Computed values

crystal	case	theory	remark	result
TiN (100), bare	Mo(CO)6 adsorbed on a full inhibitor layer of 1,2,4-triazole (bound by triazole → C2H2N3* + ½ H2; 5.6 per nm²), 1.78 nm² cell	r2SCAN+rVV10	not checked against measurements	molecular ΔE_ads (negative for binding) -0.67 eV
clean Cu(111) surface	reaction Ir(MeCp)(chd) → Ir(chd)* + MeCp* (Ir(MeCp)(chd) = (1,3-cyclohexadiene)(methylcyclopentadienyl)iridium) at a full inhibitor layer of aniline (bound by aniline → C6H6N* + ½ H2; 5.4 per nm²), less one molecule per cell,, 1.48 nm² cell, gas at 10 Pa	transition-state theory on optB88-vdW//r2SCAN+rVV10	not checked against measurements; a surface atom is drawn up, over an unknown barrier; from a constrained structure, not a true saddle; the final products' energy is unknown; the inhibitors move aside, over an unknown barrier; with estimated vibrations	log10 of net reaction events per site per second at 150 °C, disregarding competing reactions -27.0; log10 of net reaction events per site per second at 250 °C, disregarding competing reactions -22.0; log10 of net reaction events per site per second at 350 °C, disregarding competing reactions -18.6
amorphous SiO2 with 4.1 OH per nm²	reaction O-H* + Ru(EtCp)2 → O-Ru(EtCp)* + EtCpH (Ru(EtCp)2 = bis(ethylcyclopentadienyl)ruthenium) at a full inhibitor layer of butanoic acid (bound by nPrCOOH + OH* → C4H7O2* + H2O; 3.4 per nm²), less one molecule per cell,, 1.45 nm² cell, gas at 10 Pa	transition-state theory on optB88-vdW//r2SCAN+rVV10	not checked against measurements; an unconfirmed saddle; one patch of a glass that a learned potential made; the separated products may be too high; the slab has a lower form; with estimated vibrations	log10 of net reaction events per site per second at 150 °C, disregarding competing reactions -12.6; log10 of net reaction events per site per second at 250 °C, disregarding competing reactions -10.8
bare Ru(0001)	reaction Ta(NtBu)(NMe2)3 → Ta(NtBu)(NMe2)2* + NMe2* (Ta(NtBu)(NMe2)3 = (tert-butylimido)tris(dimethylamido)tantalum) at a full inhibitor layer of butanethiol (bound by BuSH → C4H9S* + ½ H2; 5.7 per nm²), 1.57 nm² cell, gas at 10 Pa	transition-state theory on rev-vdW-DF2//r2SCAN+rVV10	not checked against measurements; a surface atom is drawn up, over an unknown barrier; from a constrained structure, not a true saddle; the final products' energy is unknown; with estimated vibrations	log10 of net reaction events per site per second at 150 °C, disregarding competing reactions -88.6; log10 of net reaction events per site per second at 250 °C, disregarding competing reactions -73.0; log10 of net reaction events per site per second at 350 °C, disregarding competing reactions -62.3
amorphous HfO2 film surface with an areal OH density of 6.7/nm²	SiCl4 adsorbed, 1.19 nm² cell	r2SCAN+rVV10	one patch of a glass that a learned potential made	Δμ per cell on adsorption (positive for positive end outward) -0.92 e Å; zero-point energy correction to the adsorption energy 0.07 eV; adsorption entropy from harmonic vibrational frequencies at 250 °C and 1 bar -195 J/(mol K)
β-Si3N4(0001) with a mixed termination of Si-H at 6.0 nm⁻² and NH at 6.0 nm⁻²	MoCl5 adsorbed, 1.50 nm² cell	r2SCAN+rVV10	includes a rearrangement of the surface; the adsorbed molecule has a nearly broken bond	Δμ per cell on adsorption (positive for positive end outward) -2.25 e Å; zero-point energy correction to the adsorption energy 0.13 eV; adsorption entropy from harmonic vibrational frequencies at 250 °C and 1 bar -184 J/(mol K)
bare W(110)	reaction C5H7N2* + H2O → IMe + OH* at a full inhibitor layer of 1,3-dimethylimidazol-2-ylidene (bound by IMe → C5H7N2* + ½ H2; 3.4 per nm²), 1.48 nm² cell, gas at 10 Pa	transition-state theory on rev-vdW-DF2//r2SCAN+rVV10	r2SCAN+rVV10 missed its lab check on layers' densities and losses; other bonds change too; the loss may only thin the layer	log10 of net reaction events per site per second at 150 °C, disregarding competing reactions -3.5; log10 of net reaction events per site per second at 250 °C, disregarding competing reactions -1.5; log10 of net reaction events per site per second at 350 °C, disregarding competing reactions -0.9; log10 of net reaction events per site per second at 450 °C, disregarding competing reactions -0.6
bare Mo(110)	reaction ZnEt2 → C4H9Zn* + H* (by C-H scission; ZnEt2 = diethylzinc) at a full inhibitor layer of butanethiol (bound by BuSH → C4H9S* + ½ H2; 5.9 per nm²), less one molecule per cell,, 1.54 nm² cell	optB88-vdW//r2SCAN+rVV10	not checked against measurements; other bonds change too; the top may be a constrained point on the way into the layer	transition-state energy relative to the separated reactants -0.22 eV; inhibitor-induced shift in transition-state energy (inhibited minus uninhibited surface, each at its best site) 1.18 eV
Si(100)-(2×1), with one H on each dimer atom	reaction Si-H* + MoO2(acac)2 → Si-MoO2(acac)* + Hacac (MoO2(acac)2 = bis(acetylacetonato)dioxomolybdenum), 2.36 nm² cell	r2SCAN+rVV10	-	H–O separation at the saddle point for the bond that forms 1.20 Å; Mo–Si separation at the saddle point for the bond that forms 3.14 Å; dTS(Si–H) of the bond cleaved in the reaction 1.84 Å; lower bound on ν_imag of the transition state 1041 cm-1